Calculated properties

Formula & Space group & Case & Functional & Remark & Result \\
\hline
monoclinic HfO$_{2}$ with a fluorinated (001) face carrying bridging fluorine at an areal density of 7.6 nm⁻² & - & surface Hf atom (bonded to 4 O and 2 F, and to As of the adsorbate; 1.0 Å below the adsorbate-free surface's top heavy atom) beside intact adsorbed AsH3, θ = 0.95 nm⁻² & PBEsol ΔSCF on r2SCAN+rVV10 geometries & its lab check passed, but had no case like this; one of several forms of this termination; the surface is metastable, as it has a lower form; its calibration, in a metal, may not carry over; less sure for a transition metal in a compound & Hf 4f7/2 binding energy (referenced to the vacuum level of the adsorbate-free surface, calibrated to one measured line) 22.18 eV \\
beta-SiC & - & H$_{i}$–C$_{Si}$ complex, 3C polytype, charge 0, spin 1/2, about C3v symmetry, nucleus: C with 1 C at 1.57 Å and 3 Si at 1.90 to 1.95 Å, 1.57 Å from the atom with the most spin, mean of 3 alike & r2SCAN on HSE06 geometries & - & Voronoi spin population of the atom 0.010 electrons \\
hafnon (HfSiO$_{4}$) & - & v$_{O}$–La$_{Hf}$ complex, charge -2, spin 1/2, about Cs symmetry, nucleus: Si with 3 O at 1.70 to 1.72 Å, 2.99 Å from the atom with the most spin & HSE06 & the isotropic part lacks core polarization & ²⁹Si a$_{iso}$ -80.2 MHz; silicon-29 dipolar hyperfine coupling constant (A∥ − A$_{iso}$)/2 -11.9 MHz \\
Cl_O defect in a-In-Ga-Zn-O with a cation ratio of In:Ga:Zn = 1:2:1 & - & avg. over sites & HSE06 (relaxed in HSE06) & a learned potential made the glass; not checked against measurements; a lower hop is often missed; one hop doesn't show how mobile it is & lowest barrier to a single site-to-site hop of Cl, q = +1 2.15 eV \\
β-Si$_{3}$N$_{4}$(0001) surface with 6.0 OH and 6.0 NH groups per nm² & - & Zr atom (bonded to 4 Cl, and to O of the surface) of intact adsorbed ZrCl4, θ = 0.67 nm⁻² & PBEsol ΔSCF on r2SCAN+rVV10 geometries & its lab check passed, but had no case like this; the surface is metastable, as it has a lower form; its calibration, in a metal, may not carry over; a bond of the surface opens; less sure for a transition metal in a compound & Zr 3d5/2 binding energy (referenced to the vacuum level of the adsorbate-free surface, calibrated to one measured line) 187.65 eV \\
a-In–Ga–Zn–O with cation ratio In:Ga:Zn = 3:2:1 & - & O atom (bonded to 2 In and 2 Ga; to 2 In and 1 Ga without the defect; 3.28 Å from the defect) at an O vacancy holding two H (charge 0; as two H on metals; the missing O was bonded to 2 In, 1 Ga and 1 Zn; nearest metals Zn at 1.7 Å, Ga at 2.0 Å, In at 2.8 Å, In at 2.8 Å and In at 3.2 Å) & r2SCAN & not checked against measurements; a learned potential made the glass; includes a lasting rearrangement of the glass; with the core hole its sign may differ & initial-state contribution to the O 1s binding energy shift from the average over O atoms in the defect-free film 0.32 eV; initial-state O 1s core-level binding energy shift relative to the same atom in the defect-free structure 0.40 eV \\
substitutional Ti (Si site) at the (111) twin boundary of NiSi in the MnP structure & - & with 2.63 solute atoms per square nanometre & r2SCAN + Landauer transport & this method missed its lab check on pure metals' clean boundaries; the solute changed the boundary's structure; may not be converged & increase in resistance-area product over the clean boundary 0.47 fΩ m²; areal resistance 2.02 fΩ m²; average reflection probability R 55.3 %; G/A (Landauer) 0.2738 ×10¹⁵ S/m² \\
gas-phase ion-pair formation e⁻ + Ni(allyl)(hfac) → Ni(hfac)⁻ + allyl⁺ + e⁻ & - & hfac: hexafluoroacetylacetonato & PBE0-D3(BJ)//ωB97X-D3(BJ) & not checked against measurements; a ground state's spin is unsure & E$_{th}$ (thermochemical, 0 K) 9.08 eV \\
gas-phase ligand exchange Ir(cod)Cp + AlCl3 → Ir(cod)Cl + AlCpCl2 & - & cod: 1,5-cyclooctadiene & collision-limit rate theory on ωB97M-V//ωB97X-D3(BJ) & not checked against measurements; no saddle was found, and the real rate may be far lower; one step's saddle wasn't found in DFT & base-10 logarithm of an upper bound on the probability of reaction per collision (100 °C, high-pressure limit) -20.8; base-10 logarithm of an upper bound on the probability of reaction per collision (200 °C, high-pressure limit) -16.0; base-10 logarithm of an upper bound on the probability of reaction per collision (300 °C, high-pressure limit) -12.9; base-10 logarithm of an upper bound on the probability of reaction per collision (400 °C, high-pressure limit) -10.8 \\
the transition state in the aqueous cleavage of the Ge-Si bond of GeH2-Si on an edge of a ten-atom cage cut from silicon and capped with H, as on a (100) face, with Si elsewhere (a cluster model of SiGe) by HF2⁻ & - & 3 further explicit waters, etchant at 1 mol/L, direct path with no adduct; at this point: Ge-F forms, Ge-Si breaks and H transfer & B3LYP-D4/C-PCM & - & Ge-Si bond distance (bond to the leaving group) 3.683 Å; magnitude of the unstable-mode frequency 1231 cm-1; incipient Ge–F bond length 1.853 Å; angle θ between the incipient bond and the bond to the leaving group (LG) 164 deg \\
the reaction SiI3* → SiI2* + I* on Ni-terminated δ-Ni2Si(100) (axes b < a < c) precovered with 13.4 Si per nm² & - & 1.05 nm² cell & optB88-vdW//rev-vdW-DF2 & the same calculation in rev-vdW-DF2 missed its lab check on clean surfaces' barriers; the surface itself rearranges & forward barrier E$_{a}$,fwd, referenced to the adsorbed reactant 0.50 eV; reverse barrier referenced to the products adsorbed separately 0.94 eV \\
gas-phase dissociative electron attachment e⁻ + MgCp(OtBu) → MgCp + OtBu⁻ & - & - & B2GP-PLYP-D3(BJ)//ωB97X-D3(BJ) & not checked against measurements & E$_{th}$ (thermochemical, 0 K) 2.39 eV \\
AlSb & F-43m & Ba on Al's site, with the pure elements as reservoirs & r2SCAN+rVV10 with HSE06 band edges & not converged with the cell's size; not checked against measurements & formation energy ΔE$_{f}$ with the Fermi level at the center of the bandgap 0.87 eV; stable charge state q at midgap E$_{F}$ -1 e \\
monoclinic Ga$_{2}$O$_{3}$ & - & Fe$_{Ga}$–Ca$_{Ga}$ complex, charge +1, spin 3/2, on the Ga site with 6 O at a mean 2.00 Å and the Ga site with 6 O at a mean 2.00 Å, about C1 symmetry, nucleus: Ca with 6 O at 2.14 to 2.35 Å, part of the defect, 3.13 Å from the atom with the most spin & DD-PBE0 on HSE06 geometries & the ground state is unsure; the isotropic part lacks core polarization & isotropic ⁴³Ca hyperfine coupling a -2.13 MHz; anisotropic ⁴³Ca hyperfine constant b (A∥ = a + 2b) -0.48 MHz \\
Mo((CH3)3CN)2Cl2 adsorbed on Mo(110) precovered with 11.4 O per nm² & - & slab area 1.75 × 10⁻¹⁴ cm² per cell & optB88-vdW//rev-vdW-DF2 & the same calculation in rev-vdW-DF2 missed its lab check on clean surfaces; the layer rearranges into a higher form than its reference, and a lower one may exist; it may split as it lands; an adsorbed state may be short-lived; the layer has a lower arrangement that the search missed & weakening of adsorption relative to the clean surface (positive if weaker) 3.52 eV \\
subsurface interstitial F under the stepped Ir(211) surface & - & the most weakly bound atom of an adsorbed layer of 5.5 F atoms/nm² (4 per cell), with the others left on the surface, most stable site up to 2.15 Å deep & rev-vdW-DF2 & a host atom moved far off its site; metastable, as a structure with a displaced host atom lies lower & frequency ν of the softest of the three localized F modes with the host held fixed 218 cm-1; intermediate frequency among the three frozen-host vibrational modes of the fluorine atom 224 cm-1; highest of the three F normal-mode frequencies in a rigid host 266 cm-1 \\
gaseous Ge(allyl)Me3 & - & name: (allyl)trimethylgermane & CCSD(T)//ωB97X-D3(BJ) & not checked against measurements & vertical ionisation energy (VIE) 8.91 eV; adiabatic ionization energy 8.13 eV \\
TS2 of Si-N scission by H$_{3}$PO$_{4}$(aq) (silicon nitride modeled as the cluster SiF$_{3}$-NHSiH$_{3}$) & - & 4 further explicit waters, etchant at 1 mol/L, associative path; at this point: H transfer & ωB97M-V/SMD//B3LYP-D4 & - & Wiberg bond index (WBI) for the Si-N bond to the departing group 0.63; IAO partial charge of the central Si 1.99 e; IAO charge q(N) of the leaving atom -1.07 e \\
NbN & P-6m2, No. 187 & Be diffusing by the vacancy mechanism, occupying the N lattice site, associated with a missing N atom & r2SCAN & not checked against measurements; activation energies built on it missed their lab check & migration barrier within the (001) plane 3.31 eV; upper bound on the 3D migration barrier 5.73 eV; highest saddle-point energy for solute jumps, relative to the most stable solute–vacancy pair 0.61 eV \\
ZnF$_{2}$(110) carrying one additional ZnF$_{2}$ formula unit & - & reaction Zn* + TMEDA(g) → Zn(TMEDA)* (TMEDA = tetramethylethylenediamine) at the added Zn atom (originally bonded to 5 F), periodic surface cell, 1.65 nm² in area & rev-vdW-DF2//r2SCAN+rVV10 & not checked against measurements & energy of reaction for ligand uptake -2.51 eV \\
ZrO$_{2}$ in the tetragonal P42/nmc phase with 3.12% anion-site N substitution and compensating vacancies on 1.56% of the O sites & - & in-plane lattice fixed to that of the (001)-oriented polar phase under 0% biaxial strain, own lowest-energy orientation, Zr$_{32}$O$_{61}$N$_{2}$ supercell & r2SCAN & the same calculation in r2SCAN+rVV10 missed its lab check & energy difference from the polar Pca2_1 film, E − E$_{film}$(Pca2_1) 22.7 meV per formula unit \\
diamond-cubic Ge & Fd-3m & interstitial Mn, at the measured lattice, charge +1, spin 2, about C3v symmetry, nucleus: Ge with 4 Ge at 2.44 to 2.45 Å, 6.32 Å from the atom with the most spin, mean of 6 alike & DD-PBE0 on HSE06 geometries & the isotropic part lacks core polarization & a$_{iso}$(⁷³Ge) 1.40 MHz; ⁷³Ge dipolar hyperfine constant T (A∥ = a$_{iso}$ + 2T) -0.05 MHz \\
amorphous CaMgSi2O6 & - & one He atom, at one cell's bottleneck, in a ring of 2 Ca, 1 Mg, 1 Si and 4 O atoms, centred 1.98 Å from the nearest atom of the undisturbed glass, closest contact He to Ca 2.15 Å & r2SCAN+rVV10 & not checked against measurements; a learned potential made the glass & energy barrier for permeation from the gas phase to the highest saddle point on the most favourable path through the glass 0.65 eV; percolation barrier for diffusion through the glass, measured from the deepest site 0.62 eV; change in the permeation barrier due to zero-point motion 0.07 eV \\
bare TiN (100) substrate & - & C atom (in C4H10AlO; bonded to H, O and 2 C) of the adsorbed product of the step AlMe2(OiPr) → AlMe(OiPr)* + Me*, θ = 0.86 nm⁻² & r2SCAN ΔSCF on r2SCAN+rVV10 geometries & not checked against measurements; the program warned about the relaxation's electronic state; the product may have lower forms & initial-state part of the C 1s shift (relative to C bonded to H, O and 2 C in gaseous AlMe2(OiPr), after adding the adsorbate-free surface's work function) 0.28 eV \\